Computed values

Compound & Symmetry & Method & Atomic volume [A^3/atom] \\
\hline
LaMnFeC2 & I-4m2 & DFT (r2SCAN) & 12.6 \\
KCoTiSe3 & P2_1/m & DFT (r2SCAN) & 23.4 \\
TlZnInSe3 & P2_1/m & r2SCAN+rVV10 & 26.5 \\
IrIn & C2/m & DFT (r2SCAN) & 18.2 \\
LaRhCu2 & Pmmn & DFT (r2SCAN) & 17.8 \\
Gd2PdPt3Sn2 & P3m1 & DFT (r2SCAN) & 20.5 \\
Lu3Ni5O12 & Ia-3d & r2SCAN+U & 11.0 \\
La7SiBi2N2 & I4/mmm & r2SCAN+rVV10 & 27.7 \\